Calculated properties

hexagonal GaN, B-for-Ga substitution paired with a Zn-for-Ga substitution (B<sub>Ga</sub>–Zn<sub>Ga</sub>), charge 0, spin 1/2, about C1 symmetry, nucleus: Ga with 4 N at 1.92 to 1.94 Å, 1.94 Å from the atom with the most spin | r²SCAN on HSE06 geometries (remark: the isotropic part lacks core polarization; in a test radical the isotropic part was over 25% off the all-electron value) | isotropic ⁶⁹Ga hyperfine coupling a -99.0 MHz | axial ⁶⁹Ga hyperfine coupling b (A∥ = a + 2b) 3.03 MHz
the reaction SiBr3CH3* → SiBr3* + CH3* on Mo/Si-terminated tetragonal MoSi2(110) | rev-vdW-DF2 (remark: this method missed its lab check) | activation barrier from the adsorbed reactant 1.69 eV | energy of the transition state relative to the gas-phase reactant -0.60 eV
gaseous GeCl3(acac), name: (acetylacetonato)trichlorogermane | G0W0@ωB97X-D3(BJ)//ωB97X-D3(BJ) | binding energy of occupied level 19 (counted from the highest, with levels of like energy grouped) 17.9 eV
ruthenium (0001) surface with a quarter monolayer of oxygen adsorbed at hcp sites in a (2×2) pattern, reaction Si2Cl6 → SiCl3* + SiCl3* (dissociative adsorption; SiCl3 = trichlorosilyl), 1.01 nm² cell | RPBE//r²SCAN+rVV10 (remark: not checked against measurements; a more strongly bound state lies off this path) | adsorption energy before reaction (negative if bound) 0.76 eV